Computed values

Crystal; Space group; Case; Functional; Result
tetragonal TiWAl2Co2; P-4m2; 2/2 superlattice; PBEsol; net moment 0.04 μB/atom
In2Ga2PAs3; R3m; -; PBE; theoretical band gap 0.00 eV
trigonal Pb4GeCSn2; P3m1; 1/1 superlattice; PBE; volume 33.1 Å³/atom
monoclinic RuRhCoNi; Pc; 2/2 superlattice; PBEsol; net moment 0.56 μB/atom